Computed values

ωB97M-V//ωB97X-D3(BJ) run on gaseous GaH(OH2), name: aquahydridogallium finished: Ga 4p component of the MO emptied upon vertical ionization = 38 %, H 1s component of the MO emptied upon vertical ionization = 30 %, Ga 4s component of the MO emptied upon vertical ionization = 28 %, root-mean-square orbital radius r_rms of the electron removed by vertical ionization = 1.8 Å
ωB97M-V//ωB97X-D3(BJ) run on gaseous GaHF, name: fluorohydridogallium finished: Ga 4p component of the MO emptied upon vertical ionization = 32 %, Ga 4s component of the MO emptied upon vertical ionization = 32 %, H 1s component of the MO emptied upon vertical ionization = 20 %, F 2p component of the MO emptied upon vertical ionization = 8 %, share of the vertical-ionization hole orbital not accounted for by the isolated atoms' occupied shells = 7 %, root-mean-square orbital radius r_rms of the electron removed by vertical ionization = 1.7 Å